crystal; symmetry; functional; result
NaRuIrO6; P312; DFT (r2SCAN); "density 5.96 g/cm³; energy above competing phases 36 meV/atom; cohesive energy 4.57 eV/atom"
tetragonal PdPb₂; I4/mcm; DFT (r2SCAN); "density 12.15 g/cm³; energy above competing phases 0 meV/atom; cohesive energy 3.45 eV/atom; states at Fermi level 0.53 per eV per atom"